Cl4 Mo1 O1 Tl1 (C2, No. 5), under biaxial strain of -0.75% in the (100) plane; r2SCAN meta-GGA; maximum site-projected spin moment: 0.468 μ_B